{"formula": "SrSiTeO6", "sg": "P312", "case": "wavelength: 1064", "xc": "crystal optics for second-harmonic generation (r2SCAN's bands, shifted to HSE06's gap)", "walk-off angle ρ for the best phase-matched direction at 1064 nm [degrees]": 3.4, "birefringence at 1064 nm": 0.127, "short-wavelength phase-matching limit of the SHG output [nm]": 233}